Calculated properties

At the GGA-PBEsol level, Y4O in Pm-3m shows a N(E) within ~0.2 eV of E_F of 1.085 states/eV per atom.
At the r²SCAN level, BaPtH4 in Immm (remark: doubtful) shows a mass per unit volume of 6.567 g/cm^3.
According to MACE-MPA-0 (machine-learned potential), BaMgZnGa2 in I-4m2 (-1% uniaxial strain along [110]) has a mean atomic volume of 24 Å^3/atom.
At the B1WC level, FePS in P2_1/c shows a computed minimum direct band gap of 1.801 eV.
According to GGA-PBEsol, ordered Mg0.5Zn0.5S in P3m1 (+2.4% equibiaxial strain in (0001)) has a mean atomic volume of 21 Å^3/atom.
According to PET-MAD-S 1.6 (machine-learned potential), ordered Mo0.5W0.5Al2 in Cmmm has a mean atomic volume of 15 Å^3/atom.
At the GGA-PBEsol level, BaMgS2O8 in R-3 shows a lowest optical phonon frequency at Γ (imaginary shown as negative) of 91.63 1/cm, an average high-frequency dielectric constant of 2.805, a lattice thermal conductivity perpendicular to the c axis at room temperature of 2.406 W/mK, a long-wavelength index of refraction (isotropic average) of 1.675 and a signed birefringence (n_ε − n_ω) of -0.034.
According to PET-OMAD-S (machine-learned potential), ordered Hf0.5Zr0.5Zn in P4mm has a mean atomic volume of 18 Å^3/atom.